At the PBEsol level, the CrRu₃(100) surface [Imm2] (slab thickness = 6.7 Å) (remark: doubtful) shows a workfunction of 4.40 eV.
At the MS1 level, Zr₂Ru₃NiSi₃ [Amm2] shows an E_form of -0.64 eV/atom.
At the HSE06 level, Ba4AsSe2 [Cmcm] shows a density of states within about 0.4 eV of the Fermi energy of 0.514 states/eV per atom.
At the MACE-MPA-0 (machine-learned potential) level, Y2Cu2O5 [C2/m] (remark: without LO-TO splitting) shows a highest Γ-point phonon frequency of 556 1/cm.
According to HISS, PdAg₃ [P6₃/mmc] has a density of states within about 0.4 eV of the Fermi energy of 0.210 states/eV per atom.
According to vdW-DF3-opt1, an oxygen atom occupying a carbon lattice site in Ti₃AlC₂ MAX phase (1/16 substitution) has a density of states within about 0.4 eV of the Fermi energy of 0.343 states/eV per atom.
At the r²SCAN level, a neutral In interstitial in Sc3Ru2In3 [P31m] (24-atom cell) shows a density of states within about 0.4 eV of the Fermi energy of 0.649 states/eV per atom.
At the LDA level, Cd2OSe [I-42d] (remark: doubtful: it includes the strain energy of another functional's geometry) shows an E_form of -0.76 eV/atom.
At the PBEsol level, a neutral Au vacancy (site 2 of 2) in CrAu3 [I4/mmm] (32-atom cell) shows a density of states within about 0.4 eV of the Fermi energy of 0.370 states/eV per atom, a M_tot per cell of 0.000 Bohr magnetons and a maximum local spin moment of 3.642 Bohr magnetons.
According to HSE06+D3(BJ), a sheet of Cu2Sb2Se5 [C2/m] (1 layer) has a workfunction of 5.79 eV.
At the PBEsol level, UCoP₂ [P4/nmm] shows a cell volume per atom of 15.0 Å3/atom.
According to PBEsol, the RuNi₂Cu₂Al₅(110) surface [P4/mmm] (slab thickness = 8.4 Å) has a surface energy per unit area of 1.69 J/m2.